Computed values

formula, symmetry, system, functional, remark, substitution energy [eV]
La2Au4Ga3Sb, P-4m2, "point defect Sn_{Sb}, 1/4 substitution", PET-OMat-S (machine-learned potential), -, -0.15
RuRh2Al3, P4/mmm, "point defect Zn_{Al} (8-fold site), 1/12 substitution", AM05, doubtful: it includes the strain energy of another functional's geometry, 1.25
akimotoite (MgSiO3), R-3, "Mn substituting for Si, 1 in 8", PBEsol, -, 3.13
Ca2Ru3CoGe4, P-4m2, "point defect Os_{Ru} (site 1 of 3), 1/9 substitution", HSE06, -, 0.76
orthorhombic SnS, Pnma, "point defect Ir_{Sn}, 1/16 substitution", HSE06, -, 1.96
SrTeO3, P21/c, "point defect S_{O} (site 3 of 3), 1/24 substitution", BEEF-vdW, doubtful: it includes the strain energy of another functional's geometry, 2.32
In6Al2P5As3, P1, "point defect Fe_{Al} (next to 2 As and 2 P), 1/4 substitution", PBEsol, -, 2.22
A15 V3Pt, Pm-3n, "Pb substituting for Pt, 1 in 8", BEEF-vdW, doubtful: it includes the strain energy of another functional's geometry, 2.90
Nb2IrPdSi2, Pmc21, "point defect Ge_{Si} (site 1 of 2), 1/8 substitution", r²SCAN, -, 0.82
PtN2, Pa-3, "point defect Pb_{Pt}, 1/16 substitution", mBEEF, doubtful: it includes the strain energy of another functional's geometry, 3.08
IrRh2Pt, P4/mmm, "point defect Mn_{Rh}, 1/16 substitution", PBEsol, -, -0.52
NaAgIn2Te4, I-4, "Pb substituting for Ag, 1 in 4", HSE06, doubtful: it includes the strain energy of another functional's geometry, 1.18
LaY2Pd9, P4/mmm, "point defect Sc_{Y}, 1/4 substitution", OFR2, doubtful: it includes the strain energy of another functional's geometry, 0.13
RuCu3Al4, P4/mmm, "point defect Ga_{Al}, 1/16 substitution", MACE-MPA-0 (machine-learned potential), -, 0.53
Sr2Rh4CuSb3, C222, "Au substituting for Rh (site 1 of 3), 1 in 12", MACE-MPA-0 (machine-learned potential), -, 0.64
FeSi-type RuSi, P213, "Br substituting for Si, 1 in 16", LAK, doubtful: it includes the strain energy of another functional's geometry, 5.07
BiSb5Se2Te7, P3m1, "point defect P_{Se} (3-fold site), 1/6 substitution", rVV10, doubtful, 1.07
CaPd6Bi, P4/mmm, "Sr substituting for Ca, 1 in 4", r²SCAN, -, 0.66
Hf2ZrNb2S10, P3m1, "point defect Bi_{Nb} (site 1 of 2), 1/6 substitution", rMS-RPBEl, doubtful: it includes the strain energy of another functional's geometry, 2.57
rhombohedral Bi2Se3, -, "point defect Lu_{Bi}, 1/14 substitution", HSE06+D3(BJ), -, -4.03
orthorhombic LaGaO3, -, "point defect In_{Ga}, 1/8 substitution", PBEsol, -, 1.44
MgGeAs2, I-42d, "point defect Mo_{Ge}, 1/8 substitution", r²SCAN, -, 1.58
trirutile ZnTa2O6, -, "point defect Ge_{O} (site 1 of 2), 1/24 substitution", PBEsol, -, 7.99
Co2AlGe, P4/mmm, "point defect In_{Ge}, 1/8 substitution", PBEsol, doubtful: a reported test of magnetic order or of stability may not show what is said of it, 0.84
Zr4PtGa, I422, "point defect Hf_{Zr}, 1/16 substitution", MACE-MPA-0 (machine-learned potential), -, 0.05
Mg3Ag2Al7, R-3m, "point defect Ge_{Al} (7-fold site), 1/28 substitution", optB88-vdW, doubtful: it includes the strain energy of another functional's geometry, 0.22
LN-type ZnSnO3, -, "point defect Sc_{Sn}, 1/8 substitution", PBEsol, -, -2.91
TiMo2AlC2, P63/mmc, "point defect Pb_{Mo}, 1/16 substitution", SOGGA, doubtful: it includes the strain energy of another functional's geometry, 5.38
MgSeO4, I-4, "vanadium substitutional on Se, 1/8 substitution", BLYP, doubtful: it includes the strain energy of another functional's geometry, -7.18
Ca3In12Sn, P4/mmm, "point defect Pb_{In} (site 3 of 5), 1/24 substitution", PBEsol, -, 0.03
TiAu2Cu, P4/mmm, "point defect Hg_{Au}, 1/16 substitution", HSE06, -, 0.48
Ti2TaNbC4, P4mm, "point defect Hf_{Ti} (site 1 of 2), 1/8 substitution", HSE06, doubtful: it includes the strain energy of another functional's geometry, 0.27